Simulation summary

PBE+U run on Mn2AgO4 (space group Fd-3m) finished: heat of formation = -1.53 eV/atom
DFT-PBEsol run on trigonal SbAlPAs (space group P3m1) finished: heat of formation = -0.04 eV/atom
MACE-MPA-0 (machine-learned potential) run on Pb2HfZrO6 (space group Fm-3m) finished: heat of formation = -2.62 eV/atom
DFT-PBEsol run on cubic HfZrCa₂O₆ (space group Fm-3m) finished: heat of formation = -3.27 eV/atom
MACE-MPA-0 (machine-learned potential) run on tetragonal GaNbO₄ (gallium orthoniobate) (space group P-4m2) finished: heat of formation = -2.30 eV/atom
DFT (LDA) run on orthorhombic Na₂PbO₂ (sodium plumbite) (space group P2₁2₁2₁) (remark: doubtful: it includes the strain energy of another functional's geometry) finished: heat of formation = -1.49 eV/atom
r2SCAN+rVV10 run on V2Mo2SSe7 (space group P3m1) (remark: doubtful: it includes the strain energy of another functional's geometry) finished: heat of formation = -0.83 eV/atom
r2SCAN+rVV10 run on orthorhombic ordered W₀.₂₅Mo₀.₇₅Te₂ (space group Imm2) (remark: doubtful: it includes the strain energy of another functional's geometry) finished: heat of formation = -0.25 eV/atom
MACE-MPA-0 (machine-learned potential) run on InLuO3 (space group P3m1) finished: heat of formation = -2.68 eV/atom
DFT-PBEsol run on rhombohedral ZrGeO₄ (zirconium orthogermanate) (space group R-3m) finished: heat of formation = -2.27 eV/atom
DFT-PBEsol run on VMo3Ge4Si4 (space group Imm2) (remark: doubtful: it includes the strain energy of another functional's geometry) finished: heat of formation = -0.38 eV/atom
DFT-PBEsol run on tetragonal Au₃Ir₃Mn₂ (space group P-4m2) finished: heat of formation = 0.09 eV/atom
DFT (LDA) run on monoclinic Pt₃CoSi₄ (space group Pm) (remark: doubtful: it includes the strain energy of another functional's geometry) finished: heat of formation = -0.72 eV/atom
DFT-PBE run on rhombohedral PbSi₇C₈ (space group R3m) (remark: doubtful: it includes the strain energy of another functional's geometry) finished: heat of formation = 0.08 eV/atom
DFT-r2SCAN run on hexagonal MnBN₂ (space group P-6m2) (remark: doubtful: it includes the strain energy of another functional's geometry) finished: heat of formation = 0.06 eV/atom
r2SCAN+D3(BJ) run on MgSnSeTe (space group P-6m2) finished: heat of formation = -0.47 eV/atom
rev-vdW-DF2 run on rhombohedral Ga₂Se₂Te (space group R3m) finished: heat of formation = -0.34 eV/atom
PBE+D3(BJ) run on orthorhombic InB₃N₂P₂ (space group Pmm2) finished: heat of formation = 0.24 eV/atom
SCAN run on ZrTi3Si4 (space group Pmm2) (remark: doubtful: it includes the strain energy of another functional's geometry) finished: heat of formation = -0.51 eV/atom
DFT (LDA) run on FeB2N3 (space group R32), spins ferromagnetic (remark: doubtful: it includes the strain energy of another functional's geometry) finished: heat of formation = -0.70 eV/atom
MACE-MPA-0 (machine-learned potential) run on trigonal ZnCdMgO₃ (space group P3m1) finished: heat of formation = -1.79 eV/atom
revPBE run on orthorhombic NiCo₂Ru (space group Pmm2) (remark: doubtful: it includes the strain energy of another functional's geometry) finished: heat of formation = 0.11 eV/atom
DFT-r2SCAN run on orthorhombic HfGe₂SiO₈ (space group Pmmm) finished: heat of formation = -2.47 eV/atom
PET-MAD-S 1.6 (machine-learned potential) run on tetragonal Sn₇In₅ (space group I4mm) finished: heat of formation = 0.14 eV/atom
DFT-r2SCAN run on monoclinic GeC₃O₈ (space group C2) (remark: doubtful: it includes the strain energy of another functional's geometry) finished: heat of formation = -1.10 eV/atom
PET-OMat-S (machine-learned potential) run on orthorhombic Mo₂WTaP₄ (space group Pmm2) finished: heat of formation = -0.66 eV/atom
PBEsol+D3 run on Li2AgSb (space group Cmcm) finished: heat of formation = -0.37 eV/atom
DFT-PBE run on rhombohedral LaAs₂FeO₆ (space group R3m) (remark: doubtful: it includes the strain energy of another functional's geometry) finished: heat of formation = -1.66 eV/atom
DFT-PBE run on MgCdCu4Si2Se8 (space group Pm) (remark: doubtful: it includes the strain energy of another functional's geometry) finished: heat of formation = -0.45 eV/atom
DFT-PBEsol run on tetragonal V₂Se₅ (space group I4/mmm) finished: heat of formation = -0.15 eV/atom
vdW-DF-cx run on orthorhombic MgSiP₂ (magnesium silicon diphosphide) (space group Pna2₁) finished: heat of formation = -0.41 eV/atom
DFT-PBEsol run on tetragonal NiNbSi (space group P4₂22) (remark: doubtful: it includes the strain energy of another functional's geometry) finished: heat of formation = -0.10 eV/atom